Simulation summary

Task: estimate the DFT-PBEsol result for B-doped wurtzite AlN with B on 8.33% of cation sites ((0001) film, -1% biaxial strain, one Al44B4N48 SQS) (remark: the same calculation in r2SCAN+rVV10 missed its lab check).
Answer: ε_∞ perpendicular to c 4.59 and ε_∞ parallel to c 4.85

Q: What does DFT (r2SCAN) give for Gd-doped wurtzite GaN with Gd on 8.33% of cation sites ((0001) film, +3% biaxial strain, one Ga44Gd4N48 SQS) (remark: the same calculation in r2SCAN+rVV10 missed its lab check)?
A: The ε_∞ perpendicular to c is 5.91 and the ε_∞ parallel to c is 5.86.

Task: estimate the hybrid DFT (HSE06) result for La-doped wurtzite Al0.83Sc0.17N with La on 16.7% of cation sites (0 GPa, Al32Sc8La8N48 quasirandom supercell, single configuration) (remark: the same calculation in r2SCAN+rVV10 missed its lab check).
Answer: ε_∞ perpendicular to c 5.21 and ε_∞ parallel to c 5.28

Task: estimate the r2SCAN+rVV10 result for wurtzite AlN co-doped with Mg (8.33% of cation sites) and Zr (8.33% of cation sites) ((0001) film, +3% biaxial strain, one Al40Mg4Zr4N48 SQS) (remark: this method missed its lab check).
Answer: ε_∞ perpendicular to c 4.64 and ε_∞ parallel to c 4.88

Q: What does DFT (LDA) give for wurtzite AlN with In on 33.3% of the cation sites ((0001) film at +3% biaxial strain, one quasi-random Al32In16N48 cell) (remark: the same calculation in r2SCAN+rVV10 missed its lab check)?
A: The ε_∞ perpendicular to c is 5.50 and the ε_∞ parallel to c is 5.69.

Q: What does DFT-PBEsol give for wurtzite AlN with Sb on 25% of the cation sites (stress-free, one quasi-random Al36Sb12N48 cell) (remark: the same calculation in r2SCAN+rVV10 missed its lab check)?
A: The ε_∞ perpendicular to c is 7.98 and the ε_∞ parallel to c is 8.93.

Q: What does DFT (r2SCAN) give for wurtzite AlN co-doped with Ca (33.3% of cation sites) and Ta (16.7% of cation sites) (0 GPa, Al24Ca16Ta8N48 quasirandom supercell, single configuration) (remark: the same calculation in r2SCAN+rVV10 missed its lab check)?
A: The ε_∞ perpendicular to c is 5.26 and the ε_∞ parallel to c is 5.49.

Q: What does DFT-PBEsol give for Lu-doped wurtzite AlN with Lu on 8.33% of cation sites ((0001) film, +2% biaxial strain, one Al44Lu4N48 SQS) (remark: the same calculation in r2SCAN+rVV10 missed its lab check)?
A: The ε_∞ perpendicular to c is 4.85 and the ε_∞ parallel to c is 5.07.

Q: What does r2SCAN+rVV10 give for wurtzite Al0.67Sc0.33N co-doped with Zn (2.08% of cation sites) and Ti (2.08% of cation sites) (0 GPa, Al30Sc16TiZnN48 quasirandom supercell, single configuration) (remark: this method missed its lab check)?
A: The ε_∞ perpendicular to c is 5.09 and the ε_∞ parallel to c is 5.38.

Q: What does hybrid DFT (HSE06) give for wurtzite AlN co-doped with Mg (8.33% of cation sites) and Hf (8.33% of cation sites) (0 GPa, Al40Mg4Hf4N48 quasirandom supercell, single configuration) (remark: the same calculation in r2SCAN+rVV10 missed its lab check)?
A: The ε_∞ perpendicular to c is 4.37 and the ε_∞ parallel to c is 4.61.

Task: estimate the DFT (r2SCAN) result for In-doped wurtzite GaN with In on 8.33% of cation sites ((0001) film, -2% biaxial strain, one Ga44In4N48 SQS) (remark: the same calculation in r2SCAN+rVV10 missed its lab check).
Answer: ε_∞ perpendicular to c 5.38 and ε_∞ parallel to c 5.72

Task: estimate the DFT-PBEsol result for Y-doped wurtzite AlN with Y on 16.7% of cation sites ((0001) film, +2% biaxial strain, one Al40Y8N48 SQS) (remark: the same calculation in r2SCAN+rVV10 missed its lab check).
Answer: ε_∞ perpendicular to c 5.18 and ε_∞ parallel to c 5.35